Computed values

* ordered Ta<sub>0.25</sub>Nb<sub>0.75</sub>N (space group P3m1): LDA density of states within about 0.2 eV of the Fermi level 0.555 states/eV per atom
* Mo<sub>3</sub>P (space group I-42m), -2.4% isotropic strain within the (001) plane: r²SCAN strain normal to the (001) plane 2.336 %